Simulation summary

Zn4Ni4Sr3 in I-43m, no. 217 by a calculation of the electrons' pair interaction (RPA screening on LDA's bands) => Coulomb parameter μ 0.49